DFT results

With PBEsol, we obtain for L12 TiPd<sub>3</sub> a Fermi velocity averaged over the Fermi surface of 2.535 10⁵ m/s.
With r2SCAN, we obtain for Bi1 Zn2 in P6/mmm a Fermi velocity averaged over the Fermi surface of 12.05 10⁵ m/s.